DFT results

r2SCAN meta-GGA gives NaBaB3O6 (C2221) a density of 3.29 g/cm³, an energy above competing phases of 48 meV/atom and a cohesive energy of 6.21 eV/atom. r2SCAN meta-GGA gives the (1 1 1) face of Ni2WV3N (No. 227) (non-spin-polarized) a surface energy of 2.75 J/m². r2SCAN meta-GGA predicts that Pt7Ti6Ge7 (No. 146) has a net magnetic moment of 0.00 μB per atom. r2SCAN+rVV10 gives Th3ZrNi4Sn4 (P-43m) a net magnetic moment of 0.00 μB per atom. r2SCAN+rVV10 gives Sc2CuAsS2 (No. 160) a shear modulus of 46 GPa and a Young's modulus of 118 GPa. HSEsol predicts that Nb3Pb2AgO10 (No. 44) has a formation energy of -2.17 eV per atom. r2SCAN meta-GGA gives Hf7Sc3C9 (No. 166) a bulk modulus of 197 GPa. r2SCAN meta-GGA gives Ti2FeHg (P4/nmm) a net magnetic moment of 0.00 μB per atom. r2SCAN meta-GGA predicts that MoBa3N4 (No. 61) has a net magnetic moment of 0.00 μB per atom. HSE06 hybrid DFT predicts that Ba12TiO20 (No. 139) has a calculated band gap of 2.93 eV. r2SCAN meta-GGA gives TaScN (No. 129) a net magnetic moment of 0.00 μB per atom. the study of a defect (r2SCAN+rVV10, against HSE06's band edges, with one trapped carrier's self-interaction removed) gives As incorporated on the Se sublattice in CdSe2O5 (No. 15) a dopant's formation energy in mid-gap of 1.04 eV. HSE06+D3 predicts that Mo17NiS36 (No. 38) has a formation energy of -0.88 eV per atom. r2SCANh gives Cu24As7PoS31Br (No. 8) a density of 4.67 g/cm³. HSEsol predicts that Ti2SnO6 (P-31m) has a net magnetic moment of 0.00 μB per atom. r2SCAN meta-GGA predicts that the (110) surface of Pd5Cu4Be9 (P4/mmm) (remark: on the PdBe side of (110), next to Be and Pd) has an energy of H2's fragments side by side in r2SCAN of -0.73 eV.